First-principles data

We ran mTASK on a (110) thin film of HfPd2In (≈10 Å thick, In → Sn substitution at the outermost In sites) and found that its work function is 3.68 eV.
We ran HSE06 on a (010) slab of monoclinic Sc6As5Se (No. 12) (5.7-Å-thick slab) and found that its work function is 3.95 eV.
When a (001) slab of orthorhombic CrIrCo2 (No. 63) (4.0-Å-thick slab) is calculated with PBEsol (remark: doubtful), the work function is 5.18 eV.
We ran r2SCAN on a (001) slab of tetragonal MnNi2 (No. 141) (16.2-Å-thick slab) and found that its work function is 4.61 eV.
We ran PBEsol on a (010) slab of orthorhombic Pd5NiGeSi2 (No. 38) (16.9-Å-thick slab) and found that its work function is 4.78 eV.
We ran HSE06 on a (10-10) slab of hexagonal YAu2In (No. 194) (12.2-Å-thick slab) and found that its work function is 3.65 eV.
When the (11-20) surface of Zr2AlC (R-3m) (8.2 Å film) is calculated with LDA, the work function is 3.33 eV.
We ran LDA on a (10-10) slab of hexagonal UCuGa (No. 194) (11.9-Å-thick slab) and found that its work function is 4.81 eV.